At the HSE06 level, bismuth at the arsenic position (BiAs) in In3AlAs4 (space group P-43m, #215) (ordered alloy) shows a single stable charge state of the dopant of 0.00 e.